Simulation summary

rev-vdW-DF2 gives the reaction MoNI3* → MoNI2* + I* on Mo/N-terminated β-Mo2N(001) (remark: this method missed its lab check; the program warned about an electronic state) a forward barrier E_a,fwd, referenced to the adsorbed reactant of 0.04 eV.